First-principles data

formula  case  theory  remark  result
substitutional Rh on the Ti site in amorphous TiN  site-averaged  PBEsol on r²SCAN geometries  not checked against measurements; a learned potential made the glass  energy of substitution with Rh and Ti chemical potentials taken from the bulk elements 3.10 eV
nickel substituted for one ruthenium atom 0.2 Å beneath the CsCl-type RuSi(110) surface terminated by both ruthenium and silicon  -  r²SCAN+rVV10 on rescaled rev-vdW-DF2 geometries  the same calculation in rev-vdW-DF2 missed its lab check on pure metals  substitutional formation energy referenced to ferromagnetic solid Ni and to solid Ru 0.47 eV; E_segr from a like site at 4.2 Å depth to this site (negative if exothermic) -0.81 eV
single Ti_Ir defect on a site 0.7 Å under the stepped (211) surface of Ir  -  RPBE on rescaled rev-vdW-DF2 geometries  the same calculation in rev-vdW-DF2 missed its lab check on pure metals  Ti-for-Ir substitution energy vs. solid titanium and iridium -2.54 eV; E_segr from a like site at 4.6 Å depth to this site (negative if exothermic) -0.12 eV
Al3Sc(111) slab with one Nb atom substituted at the Sc site 2.6 Å below its Al/Sc-terminated surface  -  BEEF-vdW on rescaled rev-vdW-DF2 geometries  the same calculation in rev-vdW-DF2 missed its lab check on pure metals  Nb-for-Sc substitution energy vs. solid niobium and scandium 0.28 eV; E_segr from a like site at 4.9 Å depth to this site (negative if exothermic) -0.18 eV
Ru in place of one Al atom in the top plane of the Al-terminated γ-TiAl(110) surface  indices of the four-atom cell  r²SCAN+rVV10 on rescaled rev-vdW-DF2 geometries  the same calculation in rev-vdW-DF2 missed its lab check on pure metals; the slab may have a lower magnetic state  Ru-for-Al substitution energy vs. solid ruthenium and aluminum 0.36 eV; E_segr from a like site at 5.5 Å depth to this site (negative if exothermic) 0.48 eV
substitutional C at the Al site 4.3 Å below the Al/Rh-terminated RhAl(110) surface  C displaced from the lattice site after relaxation  rev-vdW-DF2  this method missed its lab check on pure metals  ΔE_f(C_Al) vs. CH4(g) − 2 H2(g) and solid Al 6.27 eV
NiAl(110) slab with one Zr atom substituted at the Ni site 2.1 Å below its Al/Ni-terminated surface  -  rev-vdW-DF2  this method missed its lab check on pure metals  E_f(Zr_Ni) vs. solid Zr and FM bulk Ni 1.93 eV; E_segr from a like site at 4.2 Å depth to this site (negative if exothermic) -0.56 eV
P in place of one Ir atom 0.8 Å below the Si-terminated IrSi(011) surface  axes b < a < c, P relaxes off the site  RPBE on rescaled rev-vdW-DF2 geometries  the same calculation in rev-vdW-DF2 missed its lab check on pure metals; metastable, as the impurity lies lower away from the site  E_form(P_Ir) with respect to PH3(g) − 3/2 H2(g) and solid Ir 1.30 eV
Pt in place of one Mo atom 0.7 Å below the Mo(111) surface  -  rev-vdW-DF2  this method missed its lab check on pure metals  Pt-for-Mo substitution energy vs. solid platinum and molybdenum -0.57 eV; E_segr from a like site at 5.2 Å depth to this site (negative if exothermic) -1.06 eV
substitutional As at the Ni site 0.1 Å below the Ni/Si-terminated NiSi(010) surface  c > a > b cell setting, As does not stay on the site when relaxed  RPBE on rescaled rev-vdW-DF2 geometries  the same calculation in rev-vdW-DF2 missed its lab check on pure metals  incorporation energy of As in place of Ni (As supplied by gaseous AsH3 minus 3/2 H2, removed atom added to the ferromagnetic Ni crystal) -0.09 eV; E_segr from a like site at 5.0 Å depth to this site (negative if exothermic) -3.14 eV
substitutional C at a lattice site 1.9 Å below the ferromagnetic Co(0001) surface  C displaced from the lattice site after relaxation  rev-vdW-DF2  this method missed its lab check on pure metals  substitution energy E_sub with μ_C = E(CH4) − 2 E(H2) in the gas phase and μ_Co from FM bulk Co 3.50 eV; E_segr from a like site at 4.0 Å depth to this site (negative if exothermic) 0.03 eV
CoSi(100) slab with one Sn atom substituted at the Si site 0.6 Å below its Co/Si-terminated surface  Sn displaced from the lattice site after relaxation  rev-vdW-DF2  this method missed its lab check on pure metals; the clean slab may be magnetic  impurity formation energy E_form for Sn in place of Si, relative to the elemental solids α-Sn and Si 0.89 eV